| compound | space group | case | theory | remark | result |
|---|---|---|---|---|---|
| Mg3WN4 | Pmn21 | - | r2SCAN+rVV10 | - | bulk modulus K 135 GPa |
| thallium metaniobate (TlNbO3) | P1, no. 1 | - | HSE06 | - | theoretical bandgap 1.83 eV |
| LiSb3O8 | P21/c | (111) surface | r²SCAN | - | surface energy σ 1.37 J/m^2 |
| FeGa | P4/mmm | (100) surface | r²SCAN | - | electron work function 4.05 eV |
| Nb2PtTe4 | C2/m, no. 12 | - | r²SCAN | - | elastic shear modulus 29 GPa; elastic modulus 77 GPa |
| NaSiB3 | R-3m, no. 166 | - | r²SCAN | - | high-frequency dielectric constant ε∞ (r2SCAN) 7.19 |
| ordered Mg2.8125Cd0.1875N2 | R3, no. 146 | - | r²SCAN | - | lightest principal electron mass 0.21 m0; electron effective mass in the heaviest direction 0.22 m0; vertical energy gap from the conduction band edge to the next band up 1.29 eV; smallest splitting between the lowest and next conduction bands near the conduction band minimum 1.22 eV; energy of the lowest opposite-spin conduction state above the conduction band minimum 0.00 eV; hole effective mass in the lightest direction 6.45 m0 |
| Li4Ca3Ge2N6(20-1) slab | C2/m, no. 12 | - | r2SCAN+rVV10 | - | E_vac − E_VBM 3.68 eV |
| Sr3Ru4O12 | I4/mmm, no. 139 | - | r²SCAN | - | formation energy per atom -1.81 eV/atom |
| Lu2VSi3 | P63/mmc | - | r²SCAN | - | formation energy per atom -0.56 eV/atom |
| MnCo5Pt4 | P-1, no. 2 | - | r²SCAN | - | max. atomic moment 3.76 Bohr magnetons; volume magnetization μ0M 1.34 T; spin polarization ratio at the Fermi energy (absolute value) 32 %; E(lowest non-FM order) − E(FM) 22.4 meV per magnetic atom |
| B2 CoBe | - | - | r²SCAN | - | Fermi velocity (RMS average) 4.53 10⁵ m/s; unscreened plasma frequency along a 7.27 eV; plasma frequency along the b axis 7.27 eV; plasma frequency ωp along c 7.27 eV |
| orthorhombic perovskite barium cerium oxide(010) slab | Pnma, no. 62 | - | r²SCAN | - | surface energy σ 0.83 J/m^2 |
| Fe8AuB8 | Immm, no. 71 | - | r²SCAN | - | atomic volume 8.7 Å^3/atom |
| AgSbO3 | F-43m | (311) surface | r²SCAN | may be polar | surface energy σ 1.32 J/m^2 |
| BaAg2GeS4(10-10) slab | P3121, no. 152 | - | r2SCAN+rVV10 | - | surface energy σ 0.58 J/m^2 |